Simulation summary

At the PBEsol on r2SCAN geometries level, interstitial O (3.4 Å into the electrode from the electrode's outer plane; nearest its centre are O at 0.0 Å, Ta at 2.0 Å and Ta at 2.0 Å) in a stack of m-HfO2(001) between two TaN(001) contacts (remark: atoms' shifts narrowly missed their lab check; one small model of the interface; the stack has a lower, rebuilt form; includes a wider rearrangement of the stack) shows an initial-state Ta 4f BE shift due to the defect for the atom with the lower of 2 distinct values 2.0 Å from its center of 0.07 eV, an initial-state Ta 4f core-level shift (CLS) in binding energy due to the defect for a single atom at 2.0 Å from its centre (higher in value of 2 inequivalent sites there) of 0.56 eV, a defect-induced initial-state Ta 4f binding-energy shift averaged over 2 atoms 2.1 Å from the defect center of 0.25 eV, an initial-state N 1s BE shift due to the defect for the atom with the lower of 2 distinct values 2.3 Å from its center of -0.66 eV, an initial-state N 1s core-level shift (CLS) in binding energy due to the defect for a single atom at 2.3 Å from its centre (higher in value of 2 inequivalent sites there) of -0.57 eV and an initial-state N 1s binding energy shift due to the defect, for a single atom 2.4 Å from the defect centre of -0.80 eV.